DFT results

alpha-quartz silicon(IV) oxide, Al_Si–Cuᵢ complex, charge -1, spin 1/2, about C2 symmetry, nucleus: O with 2 Si at 1.59 to 1.65 Å, 3.54 Å from the atom with the most spin, mean of 2 alike by hybrid DFT (HSE06) (remark: this charge is never the stable one) → ¹⁷O isotropic hyperfine coupling constant -11.5 MHz, ¹⁷O axial hyperfine parameter b with A∥ = a + 2b -1.90 MHz, ¹⁷O quadrupolar coupling constant CQ -5.49 MHz, asymmetry of the EFG tensor 0.42, N↑ − N↓ in the atom's Voronoi cell 0.013 electrons, s contribution to the site's PAW-sphere spin magnetisation 0.001 electrons